DFT results

Compound, Symmetry, Functional, Net magnetic moment [μB per atom]
TaTiN2, Pmm2, DFT (PBE), 0.00